{"formula": "rock-salt magnesium sulfide", "sg": "Fm-3m, No. 225", "case": "anion: S", "xc": "HSE06", "energy change on hydrolysis to give H2S [eV per H₂O]": -0.26}
{"formula": "Rb2CuVS4", "sg": "Fddd, No. 70", "case": "anion: S", "xc": "r2SCAN", "energy change on hydrolysis to give H2S [eV per H₂O]": 0.23}
{"formula": "Ca18Ga17SbSe18S27", "sg": "P3m1", "case": "anion: S", "xc": "vdW-DF-cx", "energy change on hydrolysis to give H2S [eV per H₂O]": 0.08}